Calculated properties

| Compound | Space group | Case | Functional | Calculated energy gap [eV] |
|---|---|---|---|---|
| FrGaO2 | I-42d | -3.6% biaxial strain in the (001) plane, other dimensions held | SG4 | 3.20 |